According to HISS, NaCl-type baria (on the r2SCAN structure) has a calculated smallest direct gap of 3.89 eV. In the lab, it shows a smallest direct gap of 3.98 eV (NaCl type, single crystal, 2 K, direct gap at X point). According to r2SCAN0, orthorhombic Ba4B11O20F (No. 36) has a calculated smallest direct gap of 7.78 eV.